First-principles data

We ran r2SCAN on InAl₇N₅As₃ (space group Pm) and found that its highest zone-center phonon frequency of the computed cell is 722.1 cm^-1.
When Ni3PdSi8 (space group Pm-3m) is calculated with GFN1-xTB (tight binding), the highest zone-center phonon frequency of the computed cell is 251.8 cm^-1.
When GdAlTe₂ (space group P1) is calculated with MACE-MPA-0 (machine-learned potential), the highest zone-center phonon frequency of the computed cell is 241.0 cm^-1.
We ran PBEsol on InPO₄ (space group Cmmm) and found that its highest zone-center phonon frequency of the computed cell is 849.4 cm^-1.